DFT-LDA predicts that Sn6SiGeO16 in #47 has an effective mass of electrons of 0.22 m0.

HSE06@PBE predicts that AlGaTeO6 in #113 has a computed lowest direct bandgap of 3.002 eV.

r²SCAN gives TiTa3 in #225 a computed Eg of 0.00 eV.

r²SCAN predicts that the (0001) face of GaCu3 in #194 (t_film = 4.3 Å) has a work function Φ of 4.62 eV.

rSCAN gives half-Heusler PtTiGe in #216 a computed lowest direct bandgap of 1.982 eV.

r²SCAN gives Mg substituting for Au in LiAuTe in Fddd (1 in 8) a computed largest eigenvalue gap in the neighborhood of the Fermi level of 0.607 eV and a computed ε(lowest unoccupied) − ε(highest occupied) of 0.000 eV.

GGA-PBEsol predicts that the (110) face of B2 InPd (t_film = 9.2 Å) has an average nearest-neighbor distance of 2.747 Å, a slab thickness between the outermost nuclei of 7.145 Å and a smallest interatomic separation of 2.695 Å.

PET-OMat-S (machine-learned potential) gives the (0001) face of Ru3Fe in #194 (t_film = 4.2 Å) a surface energy of 2.25 J m⁻².

GGA-PBE predicts that the point defect N_P (next to 2 Al and 2 Ga) in Ga2AlP2As in #44 (site fraction 1/10) has a substitution energy E_sub of 0.52 eV.

GGA-PBE gives the (001) surface of Hf5CN4 in I4/m (6.8 Å film) an average nearest-neighbor distance of 2.214 Å, a slab thickness between the outermost nuclei of 4.773 Å and a smallest interatomic separation of 2.149 Å.

DFT-LDA gives MgAg2 in Immm a D(E) averaged from about 0.2 eV below to about 0.2 eV above EF of 0.294 states/eV per atom, a ⟨vF⟩ of 12.32 10⁵ m/s, a polycrystalline shear modulus in the Voigt-Reuss-Hill approximation of 27.80 GPa, a Young's modulus (Voigt–Reuss–Hill average) of 76.23 GPa, a ν_VRH of 0.371 and a speed of sound (longitudinal, polycrystalline) of 4.115 km/s.

HSEsol predicts that the point defect Vac_Mg× (site 1 of 3) in ZnMg5O6 in #65 (24-atom simulation cell) has a computed largest eigenvalue gap in the neighborhood of the Fermi level of 4.188 eV, a computed ε(lowest unoccupied) − ε(highest occupied) of 0.000 eV, a total spin moment per cell of 1.999 μ_B and a maximum local spin moment of 0.304 μ_B.

RPBE gives the point defect S_C in Zr2HfCN2 in #164 (site fraction 1/4) a D(E) averaged from about 0.4 eV below to about 0.4 eV above EF of 0.289 states/eV per atom.

GGA-PBE gives Bi2Ag4Ca in #166 (remark: without LO-TO splitting) a highest phonon wavenumber at q = 0 (without LO–TO splitting) of 145 cm⁻¹.

GGA-PBEsol predicts that the point defect Hg_Ga in Ga2Au in #225 (site fraction 1/16) has a D(E) averaged from about 0.4 eV below to about 0.4 eV above EF of 0.304 states/eV per atom.

GGA-PBE predicts that Co4GeSi3 in R3 has a lattice constant a of 6.323 Å and a lattice parameter c of 7.803 Å.